Calculated properties

Ta4Cr (I4/m), (100) surface, 10.8 Å film
functional: DFT-PBEsol
WF: 4.06 eV

Ir2PdGa3 (P4/mmm), (110) surface, 8.2 Å film
functional: DFT-r2SCAN
mean nearest-neighbor separation: 2.569 Å
film thickness t from the outermost nuclear positions: 6.850 Å
minimum distance between any two atoms: 2.499 Å

BaY2Ag3 (P4/mmm)
functional: DFT-r2SCAN
E_form: -0.28 eV/atom

SrZnSb₂ (P4/nmm, #129), neutral Sb-on-Zn antisite defect (Sb_Zn), 32-atom supercell, elemental reference states
functional: DFT-HSE06
remark: doubtful: it includes the strain energy of another functional's geometry
formation enthalpy: 2.47 eV

CaH₄SeO₆ (C2/c, #15), neutral H vacancy (V_H) (site 1 of 2), 24-atom supercell, elemental reference states
functional: DFT-r2SCAN
formation enthalpy: 3.19 eV

Nb₂Pd₉Bi (P4/mmm, #123)
functional: r2SCAN+SOC
DOS within ~0.4 eV of EF: 0.661 states/eV per atom

BaYIn₂ (P4/mmm, #123), Ca-on-Ba substitution (Ca_Ba), 1/8 substitution
functional: DFT-PBEsol
energy of substitution: 0.19 eV

WMn₂ (Fd-3m, #227), Cr-on-Mn substitution (Cr_Mn), 1/16 substitution
functional: DFT-r2SCAN
DOS within ~0.4 eV of EF: 1.203 states/eV per atom

RbPS₃ (Immm, #71), (110) facet, film thickness 21.4 Å
functional: DFT-HSE06
calculated minimum direct band gap: 3.013 eV

MnCo4Al5 (P4/mmm), (110) surface, 6.0 Å film
functional: DFT-r2SCAN
DOS within ~0.2 eV of EF: 0.442 states/eV per atom
spin polarization ratio near the Fermi energy: -23.02 %
highest spin moment of any atom: 3.839 Bohr magnetons

LiLa2CuO2S2 (P-4m2), neutral Cu vacancy, 32-atom cell, from the pure elements
functional: DFT-HSE06
remark: doubtful: it includes the strain energy of another functional's geometry
formation enthalpy: 1.79 eV

TiRh₂Si (I4/mmm, #139), neutral Rh-on-Ti antisite defect (Rh_Ti), 32-atom supercell, elemental reference states
functional: DFT-r2SCAN
formation enthalpy: 1.66 eV

Sc₅In₂AlN₈ (C222, #21), C-on-N substitution (C_N) (next to 1 Al, 1 In and 4 Sc), 1/16 substitution
functional: r2SCAN+rVV10
energy of substitution: 4.01 eV

Ba2CaTaO6 (C2/m)
functional: SevenNet-0 (machine-learned potential)
E_form: -2.85 eV/atom

BaScCuTe₂Se (Cmc2₁, #36)
functional: MACE-MPA-0 (machine-learned potential)
volume per atom: 28.5 Å3/atom

ZrPd₂Al₅ (I4/mmm, #139), (100) facet, film thickness 6.1 Å
functional: DFT-HSE06
WF: 4.55 eV

Tl₂PtCl₆ (Fm-3m, #225), (111) facet, film thickness 5.6 Å
functional: DFT-r2SCAN
ionisation energy: 7.00 eV

CaRu₂O₆ (P-31m, #162), (11-20) facet, film thickness 7.8 Å
functional: SCAN+rVV10
remark: doubtful: it includes the strain energy of another functional's geometry
specific surface energy: 1.06 J m-2

In5GaSb6 (Pmm2), Pb substituting for In (site 1 of 3), 1 in 20
functional: mBEEF
remark: doubtful: it includes the strain energy of another functional's geometry
energy of substitution: 0.72 eV

Zn₂Si₂Bi₃Sb (P1, #1)
functional: SG4
volume per atom: 29.2 Å3/atom

MgPb₃S₃Se (Cm, #8), (010) facet, film thickness 10.2 Å
functional: DFT-r2SCAN
ionisation energy: 4.85 eV

HfCrCo (Amm2, #38), Fe-on-Co substitution (Fe_Co) (next to 2 Co, 4 Cr and 6 Hf), 1/12 substitution
functional: vdW-DF-C09
remark: doubtful: it includes the strain energy of another functional's geometry
energy of substitution: 0.10 eV

Sc₅In₂Al (I4/mmm, #139)
functional: MACE-MPA-0 (machine-learned potential)
remark: doubtful: it relaxed to a cell whose proportions differ from the given one's by over 8%
volume per atom: 22.5 Å3/atom

VPdS₂ (P-6m2, #187), (11-20) facet, film thickness 7.7 Å
functional: DFT-PBEsol
specific surface energy: 1.23 J m-2